First-principles data

We ran r²SCAN+rVV10 on the reaction C5H14NSi* → CH2* + C4H12NSi* at a full inhibitor layer of (dimethylamino)trimethylsilane (bound by SiMe3(NMe2) → SiC5H14N* + ½ H2; 2.2 per nm²) on clean Ru(10-10) (0.92 nm² of surface per supercell) (remark: r2SCAN+rVV10's magnetism here may be an artefact) and found that its d_TS(Si–C) of the bond cleaved in the reaction is 1.98 Å, its lower bound on the imaginary frequency of the transition state is 138 cm-1 and its zero-point vibrational energy correction to the reaction barrier is -0.01 eV.
When the reaction RuCpEt(CO)2 → Ru(C5H5)Et(CO)* + CO (RuCpEt(CO)2 = dicarbonyl(cyclopentadienyl)(ethyl)ruthenium) at a full inhibitor layer of acetic acid (bound by AcOH + OH* → C2H3O2* + H2O; 3.4 per nm²), less one molecule per cell, on amorphous SiO2 with 4.1×10¹⁴ OH/cm² (1.45 nm² supercell, gas pressure 10 Pa) is calculated with transition-state theory on r²SCAN+rVV10 (remark: not checked against measurements; an unconfirmed saddle; one patch of a glass that a learned potential made; the separated products may be too high; the slab has a lower form; with estimated vibrations), the log₁₀ of the net reaction rate per surface site (s⁻¹) at 150 °C, side reactions ignored is -20.5, the log₁₀ of the net reaction rate per surface site (s⁻¹) at 250 °C, side reactions ignored is -16.8 and the log₁₀ of the net reaction rate per surface site (s⁻¹) at 350 °C, side reactions ignored is -14.2.
We ran transition-state theory on r²SCAN+rVV10 on the reaction SiMe2Cl2 → SiMe2Cl* + Cl* (with one of the surface's OH pulled off it and onto the Si in the product's settled form, so that the unit has no bond to the surface; SiMe2Cl2 = dichlorodimethylsilane) on amorphous Al2O3 with 7.2×10¹⁴ OH/cm² (1.11 nm² supercell, gas pressure 10 Pa) (remark: this method missed its lab check on sticking probabilities; a lower path may exist; a product has no bond to the surface, and might desorb; one patch of a glass that a learned potential made; the product can fall back, so it assumes a further step that takes 1 s; the slab has a lower form; with estimated vibrations) and found that its log₁₀ of the net reaction rate per surface site (s⁻¹) at 150 °C, side reactions ignored is -5.0, its log₁₀ of the net reaction rate per surface site (s⁻¹) at 250 °C, side reactions ignored is -4.2, its log₁₀ of the net reaction rate per surface site (s⁻¹) at 350 °C, side reactions ignored is -3.6 and its log₁₀ of the net reaction rate per surface site (s⁻¹) at 450 °C, side reactions ignored is -4.0.
When the reaction Ru(C6H6)(chd) → C12H13Ru* + H* (by C-H scission; Ru(C6H6)(chd) = (benzene)(1,3-cyclohexadiene)ruthenium) on clean Cu(111) (0.88 nm² of surface per supercell) is calculated with rev-vdW-DF2//r²SCAN+rVV10 (remark: r2SCAN+rVV10 missed its lab check on barriers), the barrier height measured from the adsorbed state is 0.98 eV and the transition-state energy referenced to the reactants at infinite separation is 0.31 eV.
When HfCl4 adsorbed on a full inhibitor layer of dichlorodimethylsilane (bound by SiMe2Cl2 + H* → SiC2H6Cl* + HCl; 3.3 per nm²), less one molecule per cell, on amorphous HfO2 with 6.7 OH per nm² (1.19 nm² cell) is calculated with transition-state theory on HSE06-D3(BJ)//r²SCAN+rVV10 (remark: not checked against measurements; one patch of a glass that a learned potential made; with estimated vibrations), the activation energy of non-dissociative desorption at 250 °C (Arrhenius) is 1.29 eV, the log10 of the rate coefficient for molecular desorption in s⁻¹ at 150 °C is 2.4, the log10 of the rate coefficient for molecular desorption in s⁻¹ at 250 °C is 5.4 and the log10 of the rate coefficient for molecular desorption in s⁻¹ at 350 °C is 7.4.
When the reaction MoOCl4 → MoOCl3* + Cl* at a full inhibitor layer of aniline (bound by aniline → C6H6N* + ½ H2; 2.7 per nm²), less one molecule per cell, on bare W(110) (1.48 nm² cell, gas at 10 Pa) is calculated with transition-state theory on r²SCAN+rVV10 (remark: not checked against measurements; from a constrained structure, not a true saddle; with estimated vibrations), the activation energy of the reaction from the adsorbed state, from the local Arrhenius slope at 400 °C is 0.63 eV, the lg(A/s⁻¹) for the forward reaction of the adsorbed reactant, T = 400 °C is 13.2, the log10 of the surface reaction rate constant relative to the adsorbed state, k in s⁻¹, T = 400 °C is 8.5, the log10 of the reverse rate constant in s⁻¹ at 400 °C is 9.7 and the log₁₀ of the forward reaction rate per surface site (s⁻¹) at 400 °C, back reaction ignored is 4.1.
We ran transition-state theory on rev-vdW-DF2//r²SCAN+rVV10 on the reaction [C9H15N2]* + Ru(tmm)(CO)3 → [C9H15N2]Ru(tmm)(CO)2* + CO (Ru(tmm)(CO)3 = tricarbonyl(trimethylenemethane)ruthenium) at a full inhibitor layer of 1,3-diisopropylimidazol-2-ylidene (bound by IiPr → C9H15N2* + ½ H2; 1.7 per nm²), less one molecule per cell, on bare TiN(100) (1.78 nm² cell, gas at 10 Pa) (remark: not checked against measurements; a lower path may exist; an upper limit; from a constrained structure, not a true saddle; other bonds change too; the true top may be higher; with estimated vibrations) and found that its activation energy of the reaction from the adsorbed state, from the local Arrhenius slope at 250 °C is 2.96 eV, its log10 of the surface reaction rate constant relative to the adsorbed state, k in s⁻¹, T = 250 °C is -15.5 and its log10 of the reaction probability at 250 °C is -25.6.
We ran transition-state theory on optB88-vdW//r²SCAN+rVV10 on (1,3-cyclohexadiene)(p-cymene)ruthenium adsorbed on hydroxylated monoclinic ZrO2 (-111) surface with a bridging OH density of 4.5 nm⁻² (1.33 nm² of surface per supercell) (remark: not checked against measurements) and found that its activation energy of non-dissociative desorption at 250 °C (Arrhenius) is 1.18 eV, its log10 of the rate coefficient for molecular desorption in s⁻¹ at 150 °C is 4.7, its log10 of the rate coefficient for molecular desorption in s⁻¹ at 250 °C is 7.4, its log10 of the rate coefficient for molecular desorption in s⁻¹ at 350 °C is 9.2 and its log10 of the rate coefficient for molecular desorption in s⁻¹ at 450 °C is 10.5.
When the reaction N-H* + Ru(tmm)(CO)3 → N-Ru(CO)3(tmm·H)* (Ru(tmm)(CO)3 = tricarbonyl(trimethylenemethane)ruthenium) on (0001)-oriented β-Si3N4 surface exposing 6.0 Si-H sites/nm² and 6.0 NH sites/nm² (1.50 nm² supercell, gas pressure 10 Pa) is calculated with transition-state theory on optB88-vdW//r²SCAN+rVV10 (remark: r2SCAN+rVV10 missed its lab check on sticking probabilities; with estimated vibrations), the log10 of the surface reaction rate constant relative to the adsorbed state, k in s⁻¹, T = 250 °C is -15.8.
When the reaction [C2H5O]* + MoCl5 → Cl* + [C2H5O]MoCl4 at a full inhibitor layer of ethanol (bound by EtOH → C2H5O* + H*; 5.1 per nm²) on bare TiSi2 (C54) (001) (1.57 nm² of surface per supercell) is calculated with rev-vdW-DF2//r²SCAN+rVV10 (remark: not checked against measurements; the slab has a lower form), the reaction energy before product desorption, relative to the separated reactants is -1.35 eV.
We ran optB88-vdW//r²SCAN+rVV10 on the reaction Mo(cht)(CO)3 → Mo(cht)(CO)2* + CO* (Mo(cht)(CO)3 = tricarbonyl(cycloheptatriene)molybdenum) on bare cubic-phase TaN(100) with a distortion (1.54 nm² of surface per supercell) (remark: r2SCAN+rVV10 missed its lab check on barriers; a structure isn't fully relaxed; its electronic state is in doubt; the ideal slab's distortion is peculiar to this cell) and found that its transition-state energy referenced to the reactants at infinite separation is -1.74 eV.
We ran transition-state theory on r²SCAN+rVV10 on the reaction [C4H9S]* + Ru(tmm)(CO)3 → [C4H9S]Ru(tmm)(CO)2* + CO (Ru(tmm)(CO)3 = tricarbonyl(trimethylenemethane)ruthenium) at a full inhibitor layer of butanethiol (bound by BuSH → C4H9S* + ½ H2; 5.0 per nm²) on Mo(110), with half a layer of O in threefold hollows (2×1) (1.82 nm² cell, gas at 10 Pa) (remark: not checked against measurements; from a constrained structure, not a true saddle; the final products' energy is unknown; with estimated vibrations) and found that its log₁₀ of the net reaction rate per surface site (s⁻¹) at 150 °C, side reactions ignored is -33.7, its log₁₀ of the net reaction rate per surface site (s⁻¹) at 250 °C, side reactions ignored is -27.5 and its log₁₀ of the net reaction rate per surface site (s⁻¹) at 350 °C, side reactions ignored is -23.2.
When the reaction Si-H* + HfCl4 → Si-HfCl3* + HCl on Si(110), with one H on each top Si atom (1.25 nm² cell, gas at 10 Pa) is calculated with transition-state theory on HSE06-D3(BJ)//r²SCAN+rVV10 (remark: r2SCAN+rVV10 missed its lab check on sticking probabilities; with estimated vibrations), the log₁₀ of the net reaction rate per surface site (s⁻¹) at 150 °C, side reactions ignored is -18.6, the log₁₀ of the net reaction rate per surface site (s⁻¹) at 250 °C, side reactions ignored is -15.1, the log₁₀ of the net reaction rate per surface site (s⁻¹) at 350 °C, side reactions ignored is -12.7 and the log₁₀ of the net reaction rate per surface site (s⁻¹) at 450 °C, side reactions ignored is -10.9.
We ran optB88-vdW//r²SCAN+rVV10 on the reaction Ru(EtCp)2 → Ru(EtCp)* + EtCp* (Ru(EtCp)2 = bis(ethylcyclopentadienyl)ruthenium) at a full inhibitor layer of butanethiol (bound by BuSH → C4H9S* + H*; 4.4 per nm²), less one molecule per cell, on clean (010) surface of orthorhombic NiSi (Pnma, b < a and b < c) (1.13 nm² of surface per supercell) (remark: not checked against measurements; from a constrained structure, not a true saddle; the reference layer relaxed to a lower form; the slab has a lower form) and found that its transition-state energy referenced to the reactants at infinite separation is 3.53 eV, its barrier height measured from the adsorbed state is 4.38 eV and its ΔE_TS, inhibited minus uninhibited surface, each at its best site is 5.14 eV.